MnNi₂ intermetallic (Pnma, No. 62) / r2SCAN / formation enthalpy: -0.2 eV per atom
La4AlGe3 (Pmm2) / r2SCAN / (ρλ)_max (worst transport axis): 63.1 ×10⁻¹⁶ Ω m² / current spin polarisation P: 1 %
Fe12N5 (P-31m) / r2SCAN / net magnetic moment μ: 1.0 Bohr magnetons per atom
V4AuGaC2 (P-6m2) / r2SCAN / mean atoms-in-molecules (AIM) basin volume for V: 9.2 Å^3 / mean atoms-in-molecules (AIM) basin volume for Au: 20.6 Å^3 / mean atoms-in-molecules (AIM) basin volume for Ga: 18.0 Å^3 / mean atoms-in-molecules (AIM) basin volume for C: 10.5 Å^3
Zr₂TiPt₉ intermetallic (P4/mmm, No. 123) / r2SCAN / imaginary dielectric function ε_2 (interband only) at 3 eV: 32 / imaginary dielectric function ε_2 (interband only) at 5 eV: 9.9
zirconium nickel antimonide (Zr₂NiSb₂) (P6₃/mmc, No. 194) / r2SCAN / mean atoms-in-molecules (AIM) basin volume for Zr: 15.7 Å^3 / mean atoms-in-molecules (AIM) basin volume for Ni: 14.9 Å^3 / mean atoms-in-molecules (AIM) basin volume for Sb: 28.7 Å^3
Hf5Al3 (P63/mcm) / r2SCAN / shortest Hf–Al bond length: 2.80 angstrom / NN Hf–Hf separation: 2.84 angstrom
MnRh₇ intermetallic (Fm3̄m, No. 225) / r2SCAN / mean atoms-in-molecules (AIM) basin volume for Mn: 9.7 Å^3 / mean atoms-in-molecules (AIM) basin volume for Rh: 14.3 Å^3
Cr₂Sr₂O₅N (P4/mmm, No. 123) / r²SCAN+U / EFG V_zz (Cr): -5.10 ×10²¹ V/m² / (V_xx − V_yy)/V_zz at the Cr site: 0.27 / absolute value of the nuclear quadrupole coupling constant of chromium: 18.5 MHz / highest Cr NQR frequency: 9.36 MHz / EFG V_zz (N): -4.52 ×10²¹ V/m² / (V_xx − V_yy)/V_zz at the N site: 0.30
BaMn2Ge2 (I4/mmm) / r2SCAN / optical absorption per unit volume of a small spherical particle in water between 400 and 700 nm: 12 μm²/μm³ / optical absorption per unit volume of a small spherical particle in water between 700 and 1350 nm: 3.4 μm²/μm³
Li₅Sn₂ intermetallic (R3̄m, No. 166), 119Sn Mössbauer spectroscopy / r2SCAN / Sn isomer shift δ (vs. CaSnO₃ or SnO₂): 1.89 mm/s / quadrupole splitting ΔE_Q of Sn: -0.95 mm/s / EFG V_zz (Sn): 11.5 ×10²¹ V/m² / (V_xx − V_yy)/V_zz at the Sn site: 0.00
EuPaIr₂ intermetallic (Pmmn, No. 59) / r2SCAN / net magnetic moment μ: 0.0 Bohr magnetons per atom